| Crystal | Symmetry | Method | Remark | ΔEf [eV per atom] |
|---|---|---|---|---|
| Li2AgNbO4 | P-6m2 | PBE | doubtful: it includes the strain energy of another functional's geometry | -1.62 |
| tetragonal intermetallic MnFeCo3Ni3 | P4mm | PET-OMat-S (machine-learned potential) | - | -0.04 |
| monoclinic magnesium zinc oxide (MgZnO2) | C2/c | PBEsol | - | -2.07 |
| tetragonal lead tin titanium oxide (Pb3SnTi2O9) | P4/mmm | PBE | doubtful: it includes the strain energy of another functional's geometry | -1.86 |
| hexagonal hafnium ruthenium carbide (HfRuC) | P-62m | vdW-DF | doubtful: it includes the strain energy of another functional's geometry | -0.32 |
| tetragonal cadmium zinc telluride (CdZn4Te5) | I-4m2 | r2SCAN | doubtful: it includes the strain energy of another functional's geometry | -0.55 |
| Mn2AuZn | P4/mmm | SevenNet-0 (machine-learned potential) | - | 0.00 |
| hexagonal Sc2Cd2CP2 | P-6m2 | PBE | - | -0.31 |
| rhombohedral aluminum indium oxide (AlInO3) | R3c | PBEsol | - | -2.36 |
| tetragonal magnesium zinc oxide (Mg3ZnO4) | P4/mmm | PBE | - | -2.34 |
| monoclinic Ge3SiO8 | P2/m | SevenNet-l3i5 (machine-learned potential) | - | -1.84 |
| ScGe2SbSe5 | P3m1 | LDA | - | -0.68 |
| rhombohedral InBSb2 | R3m | PBE | - | 0.43 |
| orthorhombic intermetallic InCuAu2Sn2 | Immm | PBEsol | - | -0.10 |
| tetragonal Ga2Al2PSb3 | P-4m2 | r2SCAN | doubtful: it includes the strain energy of another functional's geometry | -0.27 |
| trigonal indium gallium aluminum arsenide (In4GaAlAs6) | P3m1 | PBEsol | - | -0.22 |